At the r2SCAN+rVV10 level, a Cl atom (bonded to 2 Zn of the surface) of the adsorbed product of the step MoO2Cl2 → MoO2Cl* + Cl* on pristine (10-10)-oriented slab of wurtzite-phase ZnO (at a coverage of 0.75/nm²) (remark: the product may have lower forms) shows a shortest bond length Cl-Zn (to the surface) of 2.33 Å, a longest bond length Cl-Zn (to the surface) of 2.35 Å and a height above the adsorbate-free surface's top heavy atom of 1.7 Å.